Formula  Symmetry  System  Method  Remark  Result  measured
chloromagnesite (Cl2Mg)  -  neutral interstitial lithium, 36-atom supercell, Mg-rich conditions  PBEsol+D3(BJ)  doubtful: it includes the strain energy of another functional's geometry  E_form 1.40 eV  -
TiP-type ZrAs  P63/mmc  (11-20) surface, 7.6 Å film  DFT-LDA  -  vacuum work function 4.34 eV  -
Sn2Ge2SeTe3  Cm  (010) surface, 4.3 Å film  HSE06@PBE  -  theoretical minimum vertical band gap 1.284 eV  -
trigonal GaSbV  P3_112, #151  -  DFT (PBEsol)  -  net magnetic moment μ 0.10 μB/atom  -
hexagonal CdS(10-10) slab  -  10.7 Å slab  PBE0@PBE  -  electron affinity 3.85 eV  CdS (P63mc): electron affinity = 4.5 eV (approximate value)
WMoTe4  -  In substituting for Mo in a sheet, 1 in 6  DFT (PBE)  -  cell parameter a 3.531 Å; b lattice parameter 6.441 Å; thickness d from the bottommost to the topmost atom 4.208 Å; avg. dopant–NN distance (8 neighbors) 3.072 Å; areal strain based on area per atom 2.815 %  -
HfSi  -  (100) film, about 10 Å thick, with Pt for the outermost Hf  HSE03  doubtful: this k-mesh is coarse for a metal  vacuum work function 4.71 eV  -
W2S3Se  Pmm2  Bi substituting for Se, 1 in 4  DFT-LDA  doubtful: the moment doesn't fit the electron count, so bands are partly filled on this k-mesh  cell spin magnetic moment 0.558 Bohr magnetons; largest atomic spin magnetic moment 0.064 Bohr magnetons  -
tetragonal Co2NiSi6(101) slab  I4/mmm, #139  14.8 Å slab  DFT (PBE)  -  average distance from each atom to its closest neighbor 2.302 Å; film thickness t from the outermost nuclear positions 13.93 Å; min. internuclear distance 2.254 Å  -
Ti3MoSi2C6  C2  -  r²SCAN+D3(BJ)  -  average DOS within approximately ±0.4 eV of the Fermi level 0.433 states/eV per atom  -
Y2Si3N4O3  P-421m  (100) surface, 11.5 Å film  LAK  -  theoretical minimum vertical band gap 2.079 eV  -
tetragonal Cr2In(110) slab  I4/mmm, #139  8.5 Å slab  DFT (r2SCAN)  -  average distance from each atom to its closest neighbor 2.335 Å; film thickness t from the outermost nuclear positions 7.260 Å; min. internuclear distance 2.099 Å  -
cubic Cl4CsK3  Im-3m, #229  -  DFT-LDA  -  orientationally averaged electronic relative permittivity εr,∞ 2.918; static refractive index n(0) averaged over directions 1.708; ne − no 0.000  -
Ba4TiSn3O12  Im-3m  -  MACE-MPA-0 (machine-learned potential)  -  formation energy -2.55 eV atom⁻¹  -
monoclinic Al5BP6  Cm, #8  neutral interstitial hydrogen, 36-atom host supercell  DFT (PBE)  -  largest host-atom relaxation distance 0.674 Å  -
fcc Ag(110) slab  -  4.2 Å slab  revPBE  -  vacuum work function 4.11 eV  work function = 4.5 eV (single crystal, (110) face)